Crystal, Symmetry, Case, measured, Functional, Remark, Mean electron mass [m_e]
BaHf2O6Sr, "P4/mmm, No. 123", "biaxially strained by +1.6% in the (110) plane, cell otherwise fixed", -, RPBE, -, 0.51
Hg2S3SeZn2, "P3m1, No. 156", -, -, DFT (r2SCAN), -, 0.09
AlNbO4, "P-4m2, No. 115", pressurized to 5 GPa, -, DFT (PBEsol), doubtful, 0.68
β-N4Si3, -, -, "N4Si3 (amorphous): electron mass 0.5 m_e (film, approximate value)", LAK, -, 0.49
InO3Y, "R32, No. 155", -, -, DFT (LDA), -, 0.32
ZrTiO4, Pmmn, -, -, revTPSS, -, 0.95
HfO8Zr3, "Pmm2, No. 25", "biaxially strained by +3% in the (001) plane, cell otherwise fixed", -, DFT (PBE), -, 0.81
C-type Gd2O3, -, -, -, DFT (r2SCAN), -, 0.58
Ge2O6SSe, "Pm, No. 6", -, -, DFT (PBE), -, 0.62
SeSnSr3, "P3m1, No. 156", -, -, DFT (PBEsol), -, 0.18
HfNiO3, "R-3, No. 148", lattice fixed to that of NiTiO3, -, AM05, -, 1.56
CdZnTe2, P3m1, +1.6% biaxial strain in the (0001) plane, -, PBE+D3(BJ), -, 0.08
AlAs3Ga2, "Imm2, No. 44", biaxially strained by +1% in the (001) plane, -, DFT (PBEsol), -, 0.05
GeN4Si2, "Pm, No. 6", biaxially strained by -2% in the (100) plane, -, DFT (PBEsol), -, 0.43
Ta2O5, I4/mmm, -, -, DFT (PBE), -, 0.41
AgLiTaNbO6, R3, -, -, DFT (PBE), doubtful, 1.20